DFT results

Formula & Case & Functional & Remark & Result \\
\hline
near-interfacial V_O defect with one S atom added, a-La$_{2}$O$_{3}$ on a-SiO$_{2}$ & at a depth of 0.5 Å in amorphous La$_{2}$O$_{3}$ from interface 1 & TASK & one site in one model; a metastable level in HSE06; the glass itself may hold the carrier; includes a wider rearrangement of the stack; its depth differs with its charge; the same calculation in HSE06 missed its lab check & 0/-1 trap level above the valence band edge of amorphous La$_{2}$O$_{3}$ 4.60 eV \\
an O vacancy near the interface of amorphous La2O3 on amorphous HfO2 & 4.3 Å into the amorphous HfO2 from interface 1, at a site bonded to 3 Hf & HSE06 & one site in one model; this method missed its lab check & +1/0 trap level above the valence band edge of amorphous La$_{2}$O$_{3}$ 3.15 eV; thermodynamic transition level (+1/0), energy below the conduction band minimum of amorphous La$_{2}$O$_{3}$ 1.58 eV; +1/0 trap level above the valence band edge of amorphous HfO$_{2}$ 3.82 eV; thermodynamic transition level (+1/0), energy below the conduction band minimum of amorphous HfO$_{2}$ 1.73 eV \\